DFT results

Task: estimate the PBEsol result for the (100) face of monoclinic NbAs2 (niobium arsenide) (space group C2/m) (8.1 Å film).
Answer: surface energy per unit area 1.61 J/m2

Task: estimate the r2SCAN result for the (110) surface of NaNO2 (space group Imm2) (8.9 Å film).
Answer: surface energy per unit area 0.17 J/m2

Q: What does LDA give for the (110) face of tetragonal Ni-Fe compound NiFe (space group P4/nmm) (3.5 Å film) (remark: doubtful: it includes the strain energy of another functional's geometry)?
A: The surface energy per unit area is 3.14 J/m2.

Task: estimate the LDA result for the (010) face of monoclinic ZrO2 (space group P2_1/c) (5.2 Å film) (remark: doubtful: it includes the strain energy of another functional's geometry).
Answer: surface energy per unit area 2.58 J/m2
Experiment gives ZrO2 (monoclinic, P21/c) a mean surface energy of 3.4 J/m² (surface enthalpy, anhydrous surface, averaged over facets, calorimetry on nanoparticles).

Q: What does PBE give for the (10-10) surface of K2PtF6 (space group P-3m1) (15.3 Å film)?
A: The surface energy per unit area is 0.18 J/m2.

Q: What does PBEsol give for the (11-20) surface of ferroelectric LiTaO3 (space group R3c) (7.7 Å film)?
A: The surface energy per unit area is 1.44 J/m2.

Q: What does RPBE give for the (10-10) face of trigonal Pb3S2Se (space group P-3m1) (11.0 Å film) (remark: doubtful: it includes the strain energy of another functional's geometry)?
A: The surface energy per unit area is 0.27 J/m2.

Task: estimate the PBEsol result for the (001) surface of rock-salt LaSe (space group Fm-3m) (15.3 Å film) (remark: doubtful: it includes the strain energy of another functional's geometry).
Answer: surface energy per unit area 0.58 J/m2

Task: estimate the PBEsol result for the (100) face of tetragonal CoPdGe (cobalt palladium germanide) (space group P4/nmm) (3.6 Å film).
Answer: surface energy per unit area 1.73 J/m2

Task: estimate the r2SCAN result for the (010) face of monoclinic In2GaAlAs4 (indium gallium aluminum arsenide) (space group Cm) (6.2 Å film) (remark: doubtful: it includes the strain energy of another functional's geometry).
Answer: surface energy per unit area 0.70 J/m2

Q: What does SevenNet-l3i5 (machine-learned potential) give for the (001) face of β-InGaO3 (11.8 Å film)?
A: The surface energy per unit area is 1.23 J/m2.

Task: estimate the PBEsol result for the (100) face of rutile-type SiO2 (12.6 Å film).
Answer: surface energy per unit area 1.29 J/m2
In the lab, SiO2 (phase not stated) shows a mean surface energy of 0.287 J/m² (surface free energy in vacuo).